DFT results

Compound, Space group, System, Functional, Result
ZnInGaO4 (indium gallium zinc oxide), R3m, cobalt substituting for zinc, DD-RSH-CAM, "closest cobalt–oxygen distance, charge state 0 2.01 Å; Δr(Co) from the lattice site, q = 0 0.06 Å"
sinoite (disilicon dinitride oxide), -, cobalt substituting for silicon, r²SCAN, "closest cobalt–oxygen distance, charge state +1 1.69 Å; Δr(Co) from the lattice site, q = +1 0.07 Å; closest cobalt–oxygen distance, charge state 0 1.79 Å; Δr(Co) from the lattice site, q = 0 0.04 Å; closest cobalt–oxygen distance, charge state -1 1.80 Å; Δr(Co) from the lattice site, q = -1 0.09 Å"